Simulation summary

Calculations on electrons in KAlAs2O7 [P-1] with r2SCAN with spin–orbit coupling yield a maximum S²σ/τ at 300 K of 2.9 ×10¹⁰ W/(m K² s), a maximum S²σ/τ at 600 K of 8.0 ×10¹⁰ W/(m K² s) and a maximum S²σ/τ at 900 K of 14 ×10¹⁰ W/(m K² s).
With HSE06 with spin–orbit coupling, we obtain for conduction electrons in Sr4MgSi2N6 [Fddd] a maximum S²σ/τ at 300 K of 4.7 ×10¹⁰ W/(m K² s), a maximum S²σ/τ at 600 K of 9.8 ×10¹⁰ W/(m K² s) and a maximum S²σ/τ at 900 K of 15 ×10¹⁰ W/(m K² s).
Calculations on free holes in silver indium tungstate [P2/c] with HSE06 with spin–orbit coupling (remark: The holes are so heavy that they may hop rather than move in bands, which the calculation assumes) yield a maximum S²σ/τ at 300 K of 7.2 ×10¹⁰ W/(m K² s), a maximum S²σ/τ at 600 K of 8.0 ×10¹⁰ W/(m K² s) and a maximum S²σ/τ at 900 K of 7.6 ×10¹⁰ W/(m K² s).
With HSE06 with spin–orbit coupling, we obtain for conduction electrons in Ag2PdO2 [Immm] a peak relaxation-time-normalized power factor at 300 K with S at least 100 μV K⁻¹ in absolute value of 3.2 ×10¹⁰ W/(m K² s), a peak relaxation-time-normalized power factor at 600 K with S at least 100 μV K⁻¹ in absolute value of 10 ×10¹⁰ W/(m K² s) and a peak relaxation-time-normalized power factor at 900 K with S at least 100 μV K⁻¹ in absolute value of 33 ×10¹⁰ W/(m K² s).
Calculations on free holes in BaCu2SiS4 [I222] with HSE06 with spin–orbit coupling yield a maximum S²σ/τ at 300 K of 3.2 ×10¹⁰ W/(m K² s), a maximum S²σ/τ at 600 K of 8.5 ×10¹⁰ W/(m K² s) and a maximum S²σ/τ at 900 K of 15 ×10¹⁰ W/(m K² s).
With HSE06 with spin–orbit coupling, we obtain for electrons in Ba4SeS3 [Cmmm] a maximum S²σ/τ at 300 K of 10 ×10¹⁰ W/(m K² s), a maximum S²σ/τ at 600 K of 29 ×10¹⁰ W/(m K² s) and a maximum S²σ/τ at 900 K of 53 ×10¹⁰ W/(m K² s).
Calculations on free holes in Sr2PtHfO6 [C2/m] with r2SCAN with spin–orbit coupling yield a maximum S²σ/τ at 300 K of 19 ×10¹⁰ W/(m K² s), a maximum S²σ/τ at 600 K of 30 ×10¹⁰ W/(m K² s) and a maximum S²σ/τ at 900 K of 33 ×10¹⁰ W/(m K² s).
Calculations on conduction electrons in Y2Ag2Te3Se [Cm] with HSE06 with spin–orbit coupling yield a maximum S²σ/τ at 300 K of 6.5 ×10¹⁰ W/(m K² s), a maximum S²σ/τ at 600 K of 22 ×10¹⁰ W/(m K² s) and a maximum S²σ/τ at 900 K of 44 ×10¹⁰ W/(m K² s).
Calculations on free holes in dolomite-type SrSn(BO3)2 with r2SCAN with spin–orbit coupling yield a maximum S²σ/τ at 300 K of 19 ×10¹⁰ W/(m K² s), a maximum S²σ/τ at 600 K of 27 ×10¹⁰ W/(m K² s) and a maximum S²σ/τ at 900 K of 31 ×10¹⁰ W/(m K² s).
With HSE06 with spin–orbit coupling, we obtain for conduction electrons in thallium(I) orthovanadate [Imm2] a maximum S²σ/τ at 300 K of 23 ×10¹⁰ W/(m K² s), a maximum S²σ/τ at 600 K of 42 ×10¹⁰ W/(m K² s) and a maximum S²σ/τ at 900 K of 49 ×10¹⁰ W/(m K² s).
Calculations on conduction electrons in beta-calcium nitride with HSE06 with spin–orbit coupling yield a maximum S²σ/τ at 300 K of 2.2 ×10¹⁰ W/(m K² s), a maximum S²σ/τ at 600 K of 6.1 ×10¹⁰ W/(m K² s) and a maximum S²σ/τ at 900 K of 11 ×10¹⁰ W/(m K² s).
With r2SCAN with spin–orbit coupling, we obtain for free holes in gold(I) sulfide [Pn-3m] a peak relaxation-time-normalized power factor at 300 K with S at least 100 μV K⁻¹ in absolute value of 2.6 ×10¹⁰ W/(m K² s) and a peak relaxation-time-normalized power factor at 600 K with S at least 100 μV K⁻¹ in absolute value of 11 ×10¹⁰ W/(m K² s).